Formula & Symmetry & Case & Functional & Result \\
\hline
Tl2PbCu(NO2)6 & Fmmm & (010) surface, ending in half a plane of Tl2O4 over N & r²SCAN & ESS − EV (filled surface states) 0.19 eV; unoccupied surface-state position below the conduction band edge 0.10 eV; average surface stress (fxx + fyy)/2 (positive in tension) 0.0 N/m \\
PdHfF6 & R-3 & (10-11) surface, ending in half a plane of Pd over F & r²SCAN & ESS − EV (filled surface states) 0.32 eV; unoccupied surface-state position below the conduction band edge 0.29 eV; average surface stress (fxx + fyy)/2 (positive in tension) 0.1 N/m \\
AgInO7P2 (001) surface & No. 14 & top layer half a layer of In, then Ag, O, 2 O, 2 O, O, O, P, P, P, P, O, O, 2 O, 2 O, O, Ag, 2 In and Ag & r²SCAN & ESS − EV (filled surface states) 0.52 eV; average surface stress (fxx + fyy)/2 (positive in tension) -0.6 N/m \\
8H-SZn (10-10) surface & - & top layer half a layer of Zn2S2, then Zn3S3 & r²SCAN & ESS − EV (filled surface states) 2.43 eV; unoccupied surface-state position below the conduction band edge 0.17 eV; average surface stress (fxx + fyy)/2 (positive in tension) -0.1 N/m \\
O24P6SrZr4 (0001) surface & No. 148 & top layer Zr, then 3 O & r²SCAN & ESS − EV (filled surface states) 0.36 eV; average surface stress (fxx + fyy)/2 (positive in tension) -1.5 N/m \\
Al(OH)2I·2H2O (110) surface & No. 15 & top layer H, then I & r²SCAN+rVV10 & ESS − EV (filled surface states) 0.42 eV; average surface stress (fxx + fyy)/2 (positive in tension) 0.6 N/m \\
Th2S3-type O3Ti2 (100) surface & No. 62 & top layer O, then Ti & r²SCAN+U & ESS − EV (filled surface states) 0.13 eV; unoccupied surface-state position below the conduction band edge 0.44 eV; average surface stress (fxx + fyy)/2 (positive in tension) 1.5 N/m \\
La2O9Si3 (001) surface & No. 12 & top layer half a layer of O, then 2 O and Si & r²SCAN & ESS − EV (filled surface states) 0.54 eV; unoccupied surface-state position below the conduction band edge 0.18 eV; average surface stress (fxx + fyy)/2 (positive in tension) 1.8 N/m \\
YPO4 & P21/c & (001) surface, ending in half a plane of O over Y & r²SCAN & ESS − EV (filled surface states) 0.61 eV; unoccupied surface-state position below the conduction band edge 0.17 eV; average surface stress (fxx + fyy)/2 (positive in tension) 1.1 N/m \\
Ba6F26Mg7 (001) surface & No. 71 & top layer Mg, then 4 F and 3 Ba & r²SCAN & ESS − EV (filled surface states) 0.19 eV; unoccupied surface-state position below the conduction band edge 0.70 eV; average surface stress (fxx + fyy)/2 (positive in tension) 0.4 N/m \\
F8Ge3 (010) surface & No. 14 & top layer 2 F, then GeF & r²SCAN+rVV10 & ESS − EV (filled surface states) 0.24 eV; average surface stress (fxx + fyy)/2 (positive in tension) -0.4 N/m \\
rhombohedral FGdO (10-11) surface & - & top layer F, then Gd & r²SCAN & ESS − EV (filled surface states) 0.20 eV; average surface stress (fxx + fyy)/2 (positive in tension) 1.2 N/m \\
stillwellite-type BBaO5P (10-10) surface & - & top layer half a layer of O, then half a layer of O and BaP & r²SCAN & ESS − EV (filled surface states) 0.44 eV; unoccupied surface-state position below the conduction band edge 0.38 eV; average surface stress (fxx + fyy)/2 (positive in tension) 1.0 N/m \\
6H-ZnSe & P63mc & (21-30) surface, ending in ZnSe over ZnSe & r²SCAN & ESS − EV (filled surface states) 0.83 eV; average surface stress (fxx + fyy)/2 (positive in tension) 0.1 N/m \\
AlHO4Si phase Egg (10-1) surface & - & top layer O, then H & r²SCAN & ESS − EV (filled surface states) 0.36 eV; unoccupied surface-state position below the conduction band edge 0.66 eV; average surface stress (fxx + fyy)/2 (positive in tension) 0.3 N/m \\
CaP (10-10) surface & No. 189 & top layer Ca, then 2 P, Ca and Ca2P2 & r²SCAN & ESS − EV (filled surface states) 0.32 eV; average surface stress (fxx + fyy)/2 (positive in tension) -0.7 N/m \\
high-temperature hexagonal Al2BaO4 (10-11) surface & - & top layer half a layer of O, then O and Al & r²SCAN & ESS − EV (filled surface states) 2.24 eV; unoccupied surface-state position below the conduction band edge 0.64 eV; average surface stress (fxx + fyy)/2 (positive in tension) 0.3 N/m \\
LiORb (101) surface & No. 62 & top layer 2 Rb, then O & r²SCAN & ESS − EV (filled surface states) 0.35 eV; average surface stress (fxx + fyy)/2 (positive in tension) 0.5 N/m \\
GaN3Sr3 (10-10) surface & No. 176 & top layer Sr, then N and Sr & r²SCAN & ESS − EV (filled surface states) 0.32 eV; average surface stress (fxx + fyy)/2 (positive in tension) 1.2 N/m \\
BiPSr3 (001) surface & No. 62 & top layer 2 Sr, then Sr & r²SCAN+rVV10 & ESS − EV (filled surface states) 0.12 eV; average surface stress (fxx + fyy)/2 (positive in tension) 0.1 N/m \\
CdS (21-30) surface & No. 186 & top layer CdS, then CdS & r²SCAN+rVV10 & ESS − EV (filled surface states) 1.04 eV; average surface stress (fxx + fyy)/2 (positive in tension) 0.1 N/m \\
double perovskite Ba2InNbO6 (111) surface & - & top layer half a layer of In, then BaO3 & r²SCAN & ESS − EV (filled surface states) 0.18 eV; unoccupied surface-state position below the conduction band edge 2.42 eV; average surface stress (fxx + fyy)/2 (positive in tension) -1.2 N/m \\
CaIr2O6 (10-11) surface & No. 162 & top layer O, then O and Ir & r²SCAN & ESS − EV (filled surface states) 0.19 eV; average surface stress (fxx + fyy)/2 (positive in tension) 0.5 N/m \\
CaO2 & Pna21 & (210) surface, ending in O over Ca & r²SCAN & ESS − EV (filled surface states) 0.43 eV; unoccupied surface-state position below the conduction band edge 0.21 eV; average surface stress (fxx + fyy)/2 (positive in tension) 1.6 N/m \\